First-principles data

With transition-state theory on r2SCAN+rVV10, we obtain for the reaction MoOF4 → MoOF3* + F* at a full inhibitor layer of acetylacetone (enol) (bound by Hacac → C5H7O2* + ½ H2; 2.7 per nm²) on bare W(110) slab (1.48 nm² cell, gas at 10 Pa) (remark: not checked against measurements; other bonds change too; the adsorbed precursor is ionized, so this holds only at about one per cell; with estimated vibrations) a log10(r_fwd / s⁻¹) per site at 400 °C, reverse reaction neglected of 4.2.

With transition-state theory on ωB97M-V//r2SCAN+rVV10, we obtain for the reaction O-H* + Mo(C6H6)2 → O-Mo(C6H6)(C6H6·H)* on methylated amorphous SiO2 with 2.8 × 10¹⁴ Si-CH3/cm² and 1.4 × 10¹⁴ OH/cm² (SiOCH model) (1.45 nm² cell, gas at 10 Pa) (remark: r2SCAN+rVV10 missed its lab check on sticking probabilities; a lower path may exist; a structure isn't fully relaxed; one patch of a glass that a learned potential made; the slab may have a lower form) a log10(r_fwd / s⁻¹) per site at 250 °C, reverse reaction neglected of -9.9.

With transition-state theory on optB88-vdW//r2SCAN+rVV10, we obtain for the reaction MoO2Cl2 → MoO2Cl* + Cl* at a full inhibitor layer of butanoic acid (bound by nPrCOOH → C4H7O* + O* + ½ H2; 3.9 per nm²), less one molecule per cell, on bare Mo(110) slab (1.54 nm² cell, gas at 10 Pa) (remark: not checked against measurements; with estimated vibrations) a log10(r_fwd / s⁻¹) per site at 400 °C, reverse reaction neglected of 4.2.

With transition-state theory on optB88-vdW//r2SCAN+rVV10, we obtain for the reaction SiH2I2 → SiH2I* + I* on bare TiN(100) surface (1.16 nm² cell, gas at 10 Pa) (remark: r2SCAN+rVV10 missed its lab check on sticking probabilities; no saddle was found) a log10(r_fwd / s⁻¹) per site at 250 °C, reverse reaction neglected of 4.1.

Calculations on the reaction BuSH → SBu* + H* (by S-H scission; BuSH = butanethiol) on bare amorphous HfO2 surface (1.19 nm² cell, gas at 10 Pa) with transition-state theory on rev-vdW-DF2//r2SCAN+rVV10 (remark: this method missed its lab check on sticking probabilities; no saddle was found; one patch of a glass that a learned potential made) yield a log10(r_fwd / s⁻¹) per site at 250 °C, reverse reaction neglected of 4.4.